formula	space group	case	method	remark	result	experiment
litharge (OPb)	-	two-dimensional (2D) nanosheet, 2 ML	rev-vdW-DF2	-	valence band maximum below the vacuum level 4.5 eV	-
hcp Tb	P6₃/mmc	-	DFT-PBE	not the ground state	net magnetic moment μ 6.0 μ_B/atom	saturation moment per atom 9.33 μB (observed saturation moment)